compound & symmetry & system & method & directionally averaged lattice contribution to the thermal conductivity at 300 K (MLFF + BTE) [W/mK] & maximum directional lattice thermal conductivity κ_lat at T = 300 K (BTE with MLIP force constants) [W/mK] & κ_L along the lowest-κ direction at 300 K (MLIP, BTE) [W/mK] & ratio of maximum to minimum directional lattice thermal conductivity at 300 K from the Boltzmann transport equation with a machine learning interatomic potential & average isotopically pure lattice thermal conductivity at 300 K (BTE, machine-learning potential) [W/mK] & mean relative phonon linewidth at 300 K (BTE, machine-learning potential) [%] \\
\hline
AgCdAlTe3 & Cm & temperature: 300 & Boltzmann equation in PET-MAD, on a structure that the potential relaxed and DFT didn't & 2.45 & 2.55 & 2.32 & 1.10 & 2.47 & 2.69 \\